Calculated properties

| crystal | functional | remark | common logarithm of the rate constant of the back reaction in s⁻¹ per site, at 300 °C and unit coverages |
|---|---|---|---|
| elementary step MoO₂I₂* + Al* → MoO₂I* + AlI* on Mo(111) | harmonic transition-state theory on RPBE//rev-vdW-DF2 | a pose with a barely broken bond is lower; the barrier may be far too high, as the path may not begin at the reactant's lowest pose | 7.0 |
| surface step BHOC(CH₃)(CHC(CH₃)(O))* → BOC(CH₃)(CHC(CH₃)(O))* + H* on the Rh(100) surface | harmonic transition-state theory on optB88-vdW//rev-vdW-DF2 | the same calculation in rev-vdW-DF2 missed its lab check on barriers | 5.0 |